Simulation summary

Formula & Case & Method & Remark & Log10 of the permeability in mol/(m s Pa) (that cell's, dilute gas, 25 °C) & Log10 of the permeability in mol/(m s Pa) (that cell's, dilute gas, 200 °C) & Log10 of the permeability in mol/(m s Pa) (that cell's, dilute gas, 400 °C) & Log10 of the permeability in mol/(m s Pa) (that cell's, dilute gas, 900 °C) \\
\hline
SiO$_2$ (amorphous, ordinary density, from bond switching) & one Ne atom, bottleneck of one cell, ring = 7 Si + 7 O, d(bottleneck center–nearest atom) = 2.39 Å in the unperturbed host, guest–host d$_{min}$ = 2.49 Å for Ne···O & transition-state theory on r²SCAN+rVV10 & this method missed its lab check on average over such films; the glass is a bond-switching model; the top is approximate, as no saddle converged; uncertain by an order of magnitude or more; this model of silica is too open, and so too permeable & -15.8 & -15.0 & -14.6 & -14.2 \\